| crystal | symmetry | case | method | remark | result |
|---|---|---|---|---|---|
| wurtzite zinc oxide | P6_3mc | technetium incorporated on the zinc sublattice, net spin 2 μB at charge +3 and 1 μB at charge +2 | HSE06 | the spin is unsure; such energies were too low in their lab check | vertical PL energy, conduction band electron captured by the defect at q = +3 0.36 eV; vertical optical ionization energy, electron to the conduction band, initial charge state +2 2.07 eV; vertical photoluminescence energy for hole capture at charge +2 0.48 eV; vertical optical ionization energy, hole to the valence band, initial charge state +3 2.18 eV |
| zinc-blende CdTe | F-43m | Ru on Cd's site, net spin 3 μB at charge +1 and 4 μB at charge 0, in a metastable form at charge +1 | r²SCAN | a lower electronic state was found; such energies were too low in their lab check | vertical PL energy, conduction band electron captured by the defect at q = +1 0.78 eV; vertical optical ionization energy, hole to the valence band, initial charge state +1 0.39 eV |
| GaN | - | In_Ga-v_Ga complex, total spin moment of 1 μB in the -2 charge state and 0 μB in the -3 charge state | HSE06 | such energies were too low in their lab check | vertical PL energy, conduction band electron captured by the defect at q = -2 0.35 eV; vertical optical ionization energy, electron to the conduction band, initial charge state -3 1.48 eV; vertical photoluminescence energy for hole capture at charge -3 1.73 eV; vertical optical ionization energy, hole to the valence band, initial charge state -2 2.86 eV |
| C-type Y₂O₃ | - | Cu_Y, Y site in a shell of 6 O, mean radius 2.28 Å, charge states 0 and -1 with net moments of 2 μB and 1 μB respectively, the 0 state being metastable | HISS | such values missed their lab check | vertical PL energy, conduction band electron captured by the defect at q = 0 3.29 eV; vertical optical ionization energy, electron to the conduction band, initial charge state -1 5.96 eV |
| monoclinic ZrO₂ | #14 | vanadium atom occupying a Zr lattice site, total spin moment of 2 μB in the -1 charge state and 3 μB in the -2 charge state | DD-r²SCAN | the host also self-traps holes; such values missed their lab check | vertical photoluminescence energy for hole capture at charge -2 3.67 eV; vertical optical ionization energy, hole to the valence band, initial charge state -1 5.88 eV |
| GaAs | - | Si_As-v_As complex, total spin moment of 0 μB in the +2 charge state and 1 μB in the +1 charge state | HISS | one charge is never the lowest (negative U); such values missed their lab check | vertical PL energy, conduction band electron captured by the defect at q = +2 0.73 eV; vertical optical ionization energy, electron to the conduction band, initial charge state +1 1.66 eV; vertical photoluminescence energy for hole capture at charge +1 0.06 eV; vertical optical ionization energy, hole to the valence band, initial charge state +2 0.99 eV |
| ordered Hf₀.₅Zr₀.₅O₂ | #7 | v_O-v_O complex, O sites coordinated by 2 Hf + 1 Zr (mean bond 2.11 Å) and by 2 Hf + 2 Zr (mean bond 2.19 Å), magnetic moment 1 μB for q = +3 and 0 μB for q = +2, q = +3 in its metastable geometry | DD-r²SCAN | one charge is never the lowest (negative U); the pair isn't bound at some charges; such values missed their lab check | vertical PL energy, conduction band electron captured by the defect at q = +3 1.36 eV; vertical optical ionization energy, electron to the conduction band, initial charge state +2 3.37 eV |
| zinc-blende SiGe | F-43m | B on Ge's site next to a vacancy of Ge, an ordered alloy, net spin 1 μB at charge 0 and 0 μB at charge -1 | r²SCAN | the same atoms are lower as another defect; the spin is unsure; a lower electronic state was found; such energies were too low in their lab check | vertical PL energy, conduction band electron captured by the defect at q = 0 0.34 eV; vertical optical ionization energy, hole to the valence band, initial charge state 0 0.43 eV |
| monoclinic Ga₂O₃ | - | Re_Ga, Ga site in a shell of 6 O, mean radius 2.00 Å, charge states +2 and +1 with net moments of 2 μB and 3 μB respectively | HSE06 | the host also self-traps holes; such energies were too low in their lab check | vertical photoluminescence energy for hole capture at charge +1 0.82 eV; vertical optical ionization energy, hole to the valence band, initial charge state +2 2.80 eV |
| alpha-Al₂O₃ | #167 | W_Al, total spin moment of 2 μB in the +1 charge state and 3 μB in the 0 charge state | HSE06 | a lower state was found; such energies were too low in their lab check | vertical PL energy, conduction band electron captured by the defect at q = +1 2.71 eV; vertical optical ionization energy, electron to the conduction band, initial charge state 0 4.92 eV; vertical photoluminescence energy for hole capture at charge 0 3.19 eV; vertical optical ionization energy, hole to the valence band, initial charge state +1 5.41 eV |
| beta-Si₃N₄ | - | P_Si-Oᵢ complex, total spin moment of 1 μB in the 0 charge state and 0 μB in the -1 charge state | HISS | it has rearranged away from the named sites; such values missed their lab check | vertical PL energy, conduction band electron captured by the defect at q = 0 3.39 eV; vertical optical ionization energy, electron to the conduction band, initial charge state -1 5.43 eV; vertical photoluminescence energy for hole capture at charge -1 1.20 eV; vertical optical ionization energy, hole to the valence band, initial charge state 0 3.23 eV |
| hexagonal La₂O₃ | - | Si_La, total spin moment of 0 μB in the +1 charge state and 1 μB in the 0 charge state | HSE06 | one charge is never the lowest (negative U); depends on the cell's size; the host also self-traps holes; such energies were too low in their lab check | vertical photoluminescence energy for hole capture at charge 0 3.66 eV |
| baddeleyite-type HfO₂ | - | C_O-Sn_Hf complex, O site in a shell of 3 Hf, mean radius 2.08 Å, charge states +3 and +2 with net moments of 1 μB and 0 μB respectively | HISS | it has rearranged away from the named sites; one charge is never the lowest (negative U); such values missed their lab check | vertical PL energy, conduction band electron captured by the defect at q = +3 2.40 eV; vertical optical ionization energy, electron to the conduction band, initial charge state +2 5.24 eV |
| alpha-quartz SiO₂ | - | Zr_Si-Oᵢ complex, total spin moment of 1 μB in the -1 charge state and 0 μB in the -2 charge state, with a metastable structure in the -1 charge state | HSE06 | such energies were too low in their lab check | vertical PL energy, conduction band electron captured by the defect at q = -1 1.63 eV; vertical optical ionization energy, electron to the conduction band, initial charge state -2 5.43 eV; vertical photoluminescence energy for hole capture at charge -2 2.39 eV; vertical optical ionization energy, hole to the valence band, initial charge state -1 6.19 eV |
| HfSiO4 | I41/amd | N on O's site, net spin 1 μB at charge 0 and 0 μB at charge -1 | r²SCAN | such energies were too low in their lab check | vertical PL energy, conduction band electron captured by the defect at q = 0 3.01 eV; vertical optical ionization energy, electron to the conduction band, initial charge state -1 5.32 eV; vertical photoluminescence energy for hole capture at charge -1 0.67 eV; vertical optical ionization energy, hole to the valence band, initial charge state 0 2.99 eV |
| 4H-SiC | - | Cl_C-v_Si complex, at the h site of Si and the k site of C, spin moment 1 μB in charge state +2 and 2 μB in charge state +1 | HISS | the spin is unsure; may be a broken-symmetry spin state; such values missed their lab check | vertical PL energy, conduction band electron captured by the defect at q = +2 2.01 eV; vertical optical ionization energy, electron to the conduction band, initial charge state +1 2.82 eV; vertical photoluminescence energy for hole capture at charge +1 0.86 eV; vertical optical ionization energy, hole to the valence band, initial charge state +2 1.67 eV |
| ZnGaInO₄ | #10 | Sn_In-Zn_Ga complex, cations ordered, In site, first shell of 6 O with mean distance 2.19 Å, m_tot = 1 μB at q = +1 and 0 μB at q = 0 | HISS | such values missed their lab check | vertical PL energy, conduction band electron captured by the defect at q = +1 1.83 eV; vertical optical ionization energy, hole to the valence band, initial charge state +1 2.21 eV |
| diamond (C) | - | In_C, total spin moment of 1 μB in the 0 charge state and 0 μB in the -1 charge state | HISS | such values missed their lab check | vertical PL energy, conduction band electron captured by the defect at q = 0 3.92 eV; vertical optical ionization energy, electron to the conduction band, initial charge state -1 4.34 eV; vertical photoluminescence energy for hole capture at charge -1 1.68 eV; vertical optical ionization energy, hole to the valence band, initial charge state 0 2.10 eV |
| Si | - | Au_Si-Ga_Si complex, total spin moment of 2 μB in the 0 charge state and 1 μB in the -1 charge state | r²SCAN | the spin is unsure; such energies were too low in their lab check | vertical PL energy, conduction band electron captured by the defect at q = 0 0.18 eV; vertical optical ionization energy, electron to the conduction band, initial charge state -1 0.40 eV; vertical photoluminescence energy for hole capture at charge -1 0.38 eV; vertical optical ionization energy, hole to the valence band, initial charge state 0 0.59 eV |
| wurtzite AlN | P63mc | Zn on Al's site next to a vacancy of N, net spin 0 μB at charge 0 and 1 μB at charge -1 | HISS | such values missed their lab check | vertical PL energy, conduction band electron captured by the defect at q = 0 0.23 eV; vertical optical ionization energy, electron to the conduction band, initial charge state -1 2.11 eV; vertical photoluminescence energy for hole capture at charge -1 4.51 eV; vertical optical ionization energy, hole to the valence band, initial charge state 0 6.39 eV |
| rutile TiO₂ | - | Os_Ti, total spin moment of 2 μB in the +2 charge state and 3 μB in the +1 charge state | r²SCAN | depends on the cell's size; such energies were too low in their lab check | vertical PL energy, conduction band electron captured by the defect at q = +2 0.69 eV; vertical optical ionization energy, electron to the conduction band, initial charge state +1 2.01 eV |
| bixbyite In₂O₃ | - | Au_In, In site in a shell of 6 O, mean radius 2.18 Å, charge states +2 and +1 with net moments of 0 μB and 1 μB respectively | DD-r²SCAN | one charge is never the lowest (negative U); the host also self-traps holes; such values missed their lab check | vertical photoluminescence energy for hole capture at charge +1 0.43 eV; vertical optical ionization energy, hole to the valence band, initial charge state +2 3.15 eV |